DFT results

Crystal; Space group; System; Method; Remark; Result
amorphous In-Zn oxide (In:Zn = 1:2); -; "In atom (with a share of the trapped electrons; neighbours O at 2.18, 2.20, 2.28 and 2.43 Å; nearest metal Zn at 2.93 Å; 1.95 Å from the defect) at an O vacancy (charge 0; the missing O was bonded to 1 In and 3 Zn; nearest metals In at 1.9 Å, Zn at 2.0 Å, Zn at 2.5 Å, Zn at 2.6 Å and Zn at 3.3 Å)"; DFT (r2SCAN); "not checked against measurements; a learned potential made the glass; the structure isn't a minimum in HSE06; includes a lasting rearrangement of the glass; with the core hole its sign may differ"; "initial-state In 1s binding-energy shift (relative to its element's mean in the defect-free film) 0.23 eV; initial-state In 1s binding-energy shift (relative to the same atom without the defect) 0.12 eV"
TiSi₂; Fddd, No. 70; solute Co atoms, rich conditions defined by equilibrium with the elemental solids or by vacancy formation energies falling to zero, other intermetallic or compound phases disregarded; optB86b-vdW on r2SCAN geometries; "the same calculation in r2SCAN missed its lab check; this route is in doubt"; "equilibrium activation energy of diffusion by Ti vacancies, from its most stable site (Ti-rich) 8.77 eV; equilibrium activation energy of diffusion by Si vacancies, from its most stable site (Ti-rich) 1.95 eV; equilibrium activation energy of diffusion by Ti vacancies, from its most stable site (Si-rich) 5.94 eV; equilibrium activation energy of diffusion by Si vacancies, from its most stable site (Si-rich) 4.08 eV"
w-Al₀.₆₇Sc₀.₃₃N(0001) capacitor (Al(111) electrodes, shorted, V = 0); -; 8 cation planes thick, ordered alloy with zigzag chains of the rarer cation, fcc Al strained to fit the film, abrupt single-domain model, with 2/3 N added for each outermost cation at its top interface; r2SCAN+rVV10; "not checked against measurements; an electrode reconstructed; such voltages were far off in lab checks, mostly with the wrong sign"; built-in voltage (top electron barrier minus bottom, at zero displacement field) -0.02 V
amorphous phase of In-Ga-Zn-O with 2:3:1 cation stoichiometry; -; "H atom (neighbours Ga at 1.84 Å (which has 4 O), In at 2.03 Å (4 O); nearest O at 2.48 and 2.62 Å) at an O vacancy holding one H (charge 0; as H on metal; the missing O was bonded to 1 In and 2 Ga; nearest metals In at 1.8 Å, Ga at 1.9 Å, Ga at 2.4 Å, Zn at 2.8 Å and In at 3.0 Å)"; DFT (r2SCAN); "not checked against measurements; a learned potential made the glass; this form is never the stable one in HSE06"; "isotropic ¹H hyperfine coupling 297 MHz; principal ¹H hyperfine value (smallest in size) 290 MHz; principal ¹H hyperfine value (middle in size) 293 MHz; principal ¹H hyperfine value (largest in size) 307 MHz"
Ir self-diffusion along the coincidence interface of Ir(111) with two sheets of graphene; -; 13:16 interface supercell, layers twisted by 13.9°, graphene lattice strained -0.5% and -0.5%; RPBE+D4; "the same calculation in r2SCAN missed its lab check; an idealized interface"; "formation energy of the Ir vacancy 1.98 eV; formation energy of the Ir self-interstitial 1.76 eV"
NiSi(010) (clean surface, Pnma indexing, b = shortest axis); -; "Cl atom (in Cl4W; bonded to W; one of 2 alike) of reacted WCl6 (split into Cl4W (on Ni and Si) and 2 × Cl (on Si)), at a coverage of 0.89/nm²"; r2SCAN ΔSCF on r2SCAN+rVV10 geometries; "its lab check passed, but had no case like this; the thin slab distorts; the surface is metastable, as it has a lower form; other products may be lower"; core-level Cl 2p3/2 binding energy (from the Fermi level, calibrated to one measured line) 197.97 eV
amorphous SiO2; -; reaction Si-O + H2O → Si-OH + H-O of one molecule with one Si-O bond, at one 1.61 Å bond picked for a low transition state, with the attacked Si bonded to 4 O, and the leaving O to 2 Si at an angle of 132° to the bond; r2SCAN+rVV10; "this method missed its lab check on reaction energies; a learned potential made the glass"; "free energy of reaction (each gas at 1 bar, 25 °C) 0.06 eV; free energy of reaction (each gas at 1 bar, 400 °C) 0.67 eV; free energy of reaction (each gas at 1 bar, 900 °C) 1.43 eV"
amorphous phase of In-Ga-Zn-O with 5:1:6 cation stoichiometry; -; O atom (bonded to 4 In at 2.06 to 2.44 Å), non-defective cell, melt-quench realization 2; LAK on r2SCAN geometries; "such values missed their lab check; a learned potential made the glass"; quadrupole coupling C_Q of ¹⁷O -1.20 MHz
bare Ru(0001) surface; -; "reaction C7H5O* + H2O → benzaldehyde + OH* at a full inhibitor layer of benzaldehyde (bound by benzaldehyde → C7H5O* + ½ H2; 2.5 per nm²), 10 Pa gas pressure, 1.57 nm² cell"; transition-state theory on r2SCAN+rVV10; "this method missed its lab check on layers' densities and losses; includes a rearrangement of the surface; the loss may only thin the layer; with estimated vibrations"; "log10 of the net rate per site in s⁻¹, ignoring competing reactions (150 °C) -25.4; log10 of the net rate per site in s⁻¹, ignoring competing reactions (250 °C) -19.1; log10 of the net rate per site in s⁻¹, ignoring competing reactions (350 °C) -14.8; log10 of the net rate per site in s⁻¹, ignoring competing reactions (450 °C) -11.8"
GaN(0001), with OH on three in four of the top Ga atoms and H2O on the rest, after replacing 2.9 OH per nm² by Cl; -; reaction OH(surface) + 1/2 Cl2(g) → Cl(surface) + 1/2 O2(g) + 1/2 H2(g), 1.05 nm² cell; rev-vdW-DF2//r2SCAN+rVV10; "not checked against measurements; the polar slab has an unscreened field; the starting surface has a lower form"; mean reaction energy (from zero up to this coverage) 1.03 eV
Ru in place of one Si atom 1.9 Å below the Si-terminated NbSi2(10-12) surface; -; -; BEEF-vdW on rescaled rev-vdW-DF2 geometries; the same calculation in rev-vdW-DF2 missed its lab check on pure metals; "substitution energy (Ru taken from solid Ru, Si returned to solid Si) 1.28 eV; segregation energy (from the like site 4.1 Å deep, negative if this site is favored) -0.55 eV"
amorphous In-Ga-Zn oxide (In:Ga:Zn = 1:3:6); -; "Zn atom (with a share of the trapped electrons; neighbours O at 1.95, 2.00 and 2.02 Å; nearest metal Zn at 2.62 Å; 1.8 Å from the defect) at an O vacancy (charge 0; the missing O was bonded to 4 Zn; nearest metals Zn at 1.6 Å, Zn at 1.7 Å, Zn at 1.8 Å, Zn at 1.9 Å and Zn at 2.7 Å)"; DFT (r2SCAN); "such values missed their lab check; a learned potential made the glass"; "quadrupole coupling C_Q of ⁶⁷Zn 15.2 MHz; field-gradient asymmetry η 0.60"
interstitial C near the interface of SiO2 on 4H-SiC(11-20); -; 0.9 Å into the amorphous SiO2 from interface 1, bonded to 1 C + 2 Si at charge +2, bonded to 1 C + 2 Si at charge -2; hybrid DFT (HSE06); one site in one model; "net spin moment (charge state +1) 1 μB; length of the C atom's shortest bond, to C (charge state +1) 1.291 Å; intrinsic atomic orbital (IAO) charge of the C atom (charge state +1) -0.46 e; largest Hirshfeld spin of one atom, on C (charge state +1) 0.32 μB"
amorphous Ta₂O₅ with 4.7 OH/nm²; -; "reaction O-[C3H9Si]* + HfCl4 → O-HfCl3* + [C3H9Si]Cl at a full inhibitor layer of (dimethylamino)trimethylsilane (bound by SiMe3(NMe2) + H* → SiC3H9* + C2H7N; 3.9 per nm²), less one molecule per cell,, 10 Pa gas pressure, 1.27 nm² cell"; transition-state theory on ωB97M-V//r2SCAN+rVV10; "not checked against measurements; one patch of a glass that a learned potential made; the slab has a lower form; with estimated vibrations"; log10 of the rate constant of the reaction from the adsorbed state in s⁻¹ (250 °C) -5.9
polar orthorhombic Hf₀.₅Zr₀.₅O₂(111) thin film (space group Pca2_1) with copper (111) top and bottom electrodes shorted together; -; thickness: 6 cation planes, alloy: ordered, electrodes: fcc Cu strained to the film, model: abrupt single-domain, P reference: cubic fluorite, plane numbering: along P; r2SCAN+rVV10; "not checked against measurements; the electrode is strained by up to 5.7%"; "density of states at the Fermi level in cation plane 1 0.032 per eV per cation; density of states at the Fermi level in cation plane 2 0.0018 per eV per cation; density of states at the Fermi level in cation plane 3 0.00011 per eV per cation; density of states at the Fermi level in cation plane 4 0.00026 per eV per cation; density of states at the Fermi level in cation plane 5 0.0042 per eV per cation; density of states at the Fermi level in cation plane 6 0.086 per eV per cation"
EtCp* → cyclo[C(CHCH₃)CHCHCHCH]* + H* on Ir(211); -; -; optB88-vdW//rev-vdW-DF2; "the same calculation in rev-vdW-DF2 missed its lab check; the barrier may be too low, as DFT didn't follow the whole path"; activation barrier from the adsorbed reactant 0.37 eV
4H-SiC; P6₃mc, No. 186; complex formed by an As atom occupying a Si lattice site and a Si vacancy defect (As_Si–Vac_Si), 4H polytype, charge -2, spin 1/2, on the quasi-cubic site of Si and the quasi-cubic site of Si, about C1 symmetry, nucleus: Si with 4 C at 1.83 to 1.91 Å, 1.83 Å from the atom with the most spin; DD-PBE0 on HSE06 geometries; -; net spin on the atom (in its Voronoi cell) 0.007 electrons
amorphous phase of In-Ga-Zn-O with 1:1:4 cation stoichiometry; -; "O atom (bonded to 2 Ga and 1 Zn; 3.16 Å from the defect) at interstitial H (charge -1; as H on metal; nearest metals Ga at 1.6 Å, Zn at 2.6 Å, Zn at 2.9 Å, Zn at 3.0 Å and Zn at 3.0 Å)"; DFT (r2SCAN); "not checked against measurements; a learned potential made the glass; usually not the lowest form at this charge; without the cell's charged background, about 0.2 eV higher per unit of positive charge; with the core hole its sign may differ"; "initial-state O 1s binding-energy shift (relative to its element's mean in the defect-free film) 0.43 eV; initial-state O 1s binding-energy shift (relative to the same atom without the defect) -0.10 eV"
AlN; -; C atom occupying a N lattice site (C_N), charge +2, spin 1/2, about Cs symmetry, nucleus: C with 1 N at 1.59 Å and 4 Al at 1.95 to 2.30 Å, part of the defect and with the most spin; r2SCAN on HSE06 geometries; "this charge is never the stable one; the ground state is unsure"; net spin on the atom (in its Voronoi cell) 0.603 electrons
coincidence interface of Al-terminated θ-CuAl2(001) with N-terminated WC-type TaN(0001); -; 3:15 lattice match, 15° rotation, strains of 0.1% and -3.7% in TaN; DFT (r2SCAN); "an idealized interface; the partner is strained, as a thick film wouldn't be; a lower structure may exist"; "shortest Al-N distance across the interface 1.87 Å; shortest Al-Ta distance across the interface 2.94 Å; shortest Cu-N distance across the interface 3.08 Å"
GeO₂ on (111)-oriented Ge; -; mean line of the regular O atoms inside the amorphous GeO2 in a stack; PBEsol on HSE06 geometries; one small model of the interface; standard deviation over atoms of the initial-state O 1s shift 0.15 eV
wurtzite-structure GaN with 16.7% of its cation sites occupied by Er; -; stress-free, single Ga₄₀Er₈N₄₈ special quasirandom structure, collective polarization reversal through the hexagonal-BN-like intermediate; DFT (PBEsol); not checked against measurements; "switching barrier 333.5 meV per formula unit; energy of the reversed state relative to the start, with the dopants left in place 2.1 meV per formula unit; spontaneous polarization (half the charge switched along c) 121.5 μC/cm²"
one CH4 molecule on free-standing monolayer h-BN with a ten-atom hole (two fused rings) whose 8 rim atoms each carry one H; -; the relaxed defect's two sides differ, and one is called the upper, in its physisorption well on the way out below; HSE06-D3(BJ) on r2SCAN+rVV10 geometries; -; computed gap between the filled and empty levels at Γ (in a periodic sheet of 94 atoms) 5.64 eV
gas-phase electron-impact dissociative ionization V(SH)₂ + e⁻ → SH⁺ + V(SH) + 2e⁻; -; -; PBE0-D3(BJ)//ωB97X-D3(BJ); not checked against measurements; thermochemical threshold energy at 0 K 13.66 eV
beta-Si3N4; P63/m; interstitial N, net spin 1 μB at charge -2 and 0 μB at charge -3, in a metastable form at charge -3; DFT (r2SCAN); "one charge is never the lowest (negative U); such values missed their lab check"; "relaxation energy (charge -2, from the geometry of charge -3) 1.42 eV; relaxation energy (charge -3, from the geometry of charge -2) 2.10 eV"
one Br-for-Si substitution 0.4 Å deep in TaSi₂(10-12) with Si termination; -; off-site relaxation of Br; r2SCAN+rVV10 on rescaled rev-vdW-DF2 geometries; the same calculation in rev-vdW-DF2 missed its lab check on pure metals; "substitution energy (Br taken from gaseous HBr minus ½ H2, Si returned to solid Si) -1.26 eV; segregation energy (from the like site 4.2 Å deep, negative if this site is favored) -4.91 eV"
bare W(110) surface; -; "reaction Mo(CO)6 → Mo(CO)5* + CO* at a full inhibitor layer of methanethiol (bound by MeSH → CH3S* + ½ H2; 8.1 per nm²), simulation cell cross-section 1.48 nm²"; rev-vdW-DF2//r2SCAN+rVV10; "not checked against measurements; a higher saddle may lie on the way; other bonds change too; the inhibitors move aside, over an unknown barrier; the top may be a constrained point on the way into the layer"; "transition-state energy (relative to the separated reactants) 2.93 eV; shift of the transition-state energy by the inhibitor (inhibited less uninhibited surface, each at its best site) 7.77 eV"
the reaction SiCH2CHCH2* → CH2CHCH2* + Si* on Ni-terminated δ-Ni2Si(100) (axes b < a < c); -; -; r2SCAN+rVV10//rev-vdW-DF2; the same calculation in rev-vdW-DF2 missed its lab check; activation barrier from the adsorbed reactant 1.13 eV
amorphous InGaZnO₄; -; "O atom (of a hydroxyl; neighbours Ga at 2.00 Å (which has 5 O), In at 2.28 Å (5 O); H at 0.982 Å; 0.98 Å from the defect) at interstitial H (charge +1; as a hydroxyl; nearest metals Ga at 2.4 Å, In at 2.6 Å, Ga at 2.8 Å, Ga at 2.9 Å and Zn at 3.0 Å)"; HSE06 ΔSCF on r2SCAN geometries; "a learned potential made the glass; includes a lasting rearrangement of the glass; without the cell's charged background, about 0.2 eV higher per unit of positive charge"; core-level O 1s binding-energy shift (relative to its element's mean in the defect-free film) 0.90 eV
Ce-doped monoclinic ZrO₂ (P21/c) with 6.25% of cation sites substituted; -; σ = 0, single SQS configuration, Zr₃₀Ce₂O₆₄; r2SCAN+rVV10; -; "effective coordination number of Ce 6.7; mean bond length of Ce 2.252 Å; effective coordination number of Zr 6.7; mean bond length of Zr 2.145 Å; effective coordination number of O 3.4; mean bond length of O 2.151 Å"
CoSi₂; Fm-3m, No. 225; Na atom occupying a Si lattice site (Na_Si); PBEsol on r2SCAN geometries; not checked against measurements; solution energy (against bulk Na and bulk Si) 3.68 eV
Nb₄N₃; I4/mmm, No. 139; Al in an interstitial position (Alᵢ); DFT (r2SCAN); not checked against measurements; solution energy (against bulk Al) 5.13 eV